formula & system & functional & remark & result \\
\hline
gas-phase dissociative electron attachment e⁻ + TiCp(NH2)3 → TiCp(NH2)2⁻ + NH2 & - & ωB97M-V//ωB97X-D3(BJ) & not checked against measurements & thermochemical reaction threshold ΔE(0 K) 3.00 eV \\
ZrCp(NMe2)3 adsorbed on bare NiSi(010), in the setting Pnma, whose b is the shortest axis & coverage 0.44 per nm², intact & r²SCAN+rVV10 & the thin slab distorts; the surface is metastable, as it has a lower form & sum of the net atomic Bader charges over the adsorbate -0.10 e; adsorption-induced work function change -1.12 eV \\
NH-decorated oxygen vacancy close to the a-SiO₂/a-InGaZnO₄ interface in model 2 & 0.5 Å into the amorphous InGaZnO4 from interface 2 & HSE06 hybrid DFT & one site in one model & net spin magnetic moment in charge state 0 0.00 μB \\
bare monoclinic ZrO2(-111) & C atom (bonded to 3 H and N; C-N 1.45 Å; one of 7 alike) of intact adsorbed Hf(NMe2)4, coverage 0.75 per nm² & r²SCAN ΔSCF on r²SCAN+rVV10 geometries & its lab check passed, but had no case like this & C 1s BE (vs. E_vac of the adsorbate-free surface, one-point calibration to experiment) 290.35 eV \\